Calculated properties

[r²SCAN+U] monoclinic ZrCrCoO5 [Cc]: formation energy = -2.4 eV per atom
[hybrid DFT (HSE06)] tetragonal SrTiF6 (strontium hexafluorotitanate) [I4/m]: theoretical band gap = 7.2 eV